Calculated properties

Compound  Symmetry  Case  Functional  Remark  Result
GaN (hexagonal, P63mc) with 2.78% Mg occupancy on the Ga site (1.2×10²¹ cm⁻³)  -  periodically doped with neutral impurities, r2SCAN cell parameters from before doping, excluding SOC  TASK on r2SCAN geometries  not checked against measurements  shift of the valence band maximum on doping, referenced to the host atomic cores 0.061 eV; retained spectral weight at the valence band maximum (VBM) 94 %; Mg-projected weight of the valence-band edge 0.5 %; E_C(doped) − E_C(undoped) with the host cores aligned 0.102 eV; Bloch spectral weight of the CB edge 98 %; Mg character of the CBM 0.2 %
bond scission in Mo(OH)* yielding MoO* + H* on hexagonal MoSi2(10-11) terminated by Si atoms  -  -  r2SCAN+rVV10//rev-vdW-DF2  this method puts whole depositions too far uphill  reaction energy for separately adsorbed reactants and products -0.30 eV
gas-phase reaction GaEt3(thf) → GaEt3 + THF  -  thf: tetrahydrofuran  ωB97M-V//PBE0-D3(BJ)  this method missed its lab check  ΔH_diss(298 K) of the bond 62.4 kJ mol⁻¹; ΔG_rxn at 298 K and 1 bar 12 kJ mol⁻¹; ΔG_rxn at 500 K and 1 bar -23 kJ mol⁻¹; ΔG_rxn at 700 K and 1 bar -57 kJ mol⁻¹
polar o-phase (Pca21) ZrO2 (101) film with 8 layers of metal ions and vacuum on both sides  -  polar direction [001], 1×2 periodicity, adsorbed F⁻ (positive face) and F substituting for lattice O (negative face), each at 3 per 74 Å² cell  r2SCAN+rVV10  the same calculation in HSE06 missed its lab check; the k-mesh can miss a band edge  bulk-referenced ionization potential of the positively polarized surface 7.77 eV; ionisation energy from the bulk band edge (polarisation's negative face) 6.58 eV
gas-phase dissociative ionization e⁻ + WO2H(OiPr) → W(O)H(OiPr)⁺ + O + 2 e⁻  -  -  r2SCAN-D4//ωB97X-D3(BJ)  not checked against measurements  minimum energy thermochemically required for the reaction at 0 K 15.07 eV
otherwise H-passivated Si(001)-2×1 surface  -  reaction SiHCl3(g) → SiHCl2* + Cl* (dissociative adsorption; SiHCl2 goes to the Si atom and Cl to the Ga atom) at the two atoms of one dimer (bare Si and bare Ga), surface cell area 2.36 nm²  RPBE//r2SCAN+rVV10  not checked against measurements  adsorption energy before reaction (negative if bound) 0.13 eV; E(product) − E(separated reactants) -0.64 eV
low-density non-crystalline SiO2  -  one Kr atom, at the migration bottleneck of one glass model, inside a ring with 8 Si and 8 O members, centred 2.72 Å from the nearest atom before gas insertion, tightest contact 2.95 Å from guest Kr to host O  rev-vdW-DF2 on r2SCAN+rVV10 geometries  not checked against measurements; the glass is a bond-switching model  activation energy for permeation, from the gas phase to the top of the easiest path through the glass 0.23 eV; energy barrier for diffusion along the easiest path through the glass (highest point minus lowest-energy site) 0.53 eV
gas-phase dissociation InH3(NMe3)⁺ (in loosely held pieces) → InH2(NMe3) + H⁺  -  -  ωB97M-V//ωB97X-D3(BJ)  not checked against measurements  ΔE of dissociation at 0 K 8.09 eV
Hf2Ni  I4/mcm  r2SCAN structure  HSE06 hybrid DFT  -  average Fermi velocity 3.10 ×10⁵ m/s
asymmetric 33.6° grain boundary (-2 -13 5)/(-3 -3 2) (Σ33) in CsCl-type ScAl  -  -  r2SCAN meta-GGA  not checked against measurements; a lower structure may exist; may depend on the cell's size  grain boundary energy 0.68 J m⁻²
CH4 adsorbed on Si-terminated TiSi2(111) (Strukturbericht C54)  -  -  detailed balance with unit sticking on optB88-vdW//rev-vdW-DF2  the same calculation in rev-vdW-DF2 missed its lab check on binding energies  log10 of the desorption rate constant in s⁻¹ at 200 °C 11.0; log10 of the desorption rate constant in s⁻¹ at 300 °C 11.1; log10 of the desorption rate constant in s⁻¹ at 400 °C 11.1
gas-phase reaction ZrCp2Cl2 → ZrCp2Cl + Cl  -  -  a collision-limit estimate on ωB97M(2)//PBE0-D3(BJ) with Lindemann falloff  not checked against measurements  log10(k_max / s⁻¹) at 300 °C in 100 Pa N2, with k_max an upper bound on the rate constant -21.7
one Nb atom on suspended single-layer 1H-TaS2 with one O substituting for S on the upper side  -  -  RPBE on rev-vdW-DF2 geometries  not checked against measurements  penetration barrier from above, relative to the landing site 3.06 eV; energy barrier for penetration through the sheet from below, measured from the landing site 2.81 eV
RuO2 adsorbate on Ru/Si-terminated RuSi(110) in the CsCl structure  -  -  rev-vdW-DF2  this method missed its lab check on binding energies; the surface itself rearranges  harmonic-oscillator adsorption free energy at 10 Pa, 200 °C -3.52 eV; harmonic-oscillator adsorption free energy at 10 Pa, 300 °C -3.24 eV; harmonic-oscillator adsorption free energy at 10 Pa, 400 °C -2.96 eV
ZrN (zirconium nitride)  Fm-3m, no. 225  (001)[110] shear loading, all other σ_ij = 0  r2SCAN meta-GGA  -  d_min(Zr–N) at peak stress (neighbor pairs of the unstrained lattice) 2.27 Å; maximum Zr–N bond length at peak stress (bonds as defined in the unstrained crystal) 2.45 Å
initially clean Pt(111) after adsorption of 7.5 Cl atoms per nm²  -  removal of one surface atom as PtCl(g), surface unit cell of 0.80 nm²  RPBE//r2SCAN+rVV10  not checked against measurements; an upper bound  energy cost of removal at the easiest site found, with any ligands abstracted from the surface 3.43 eV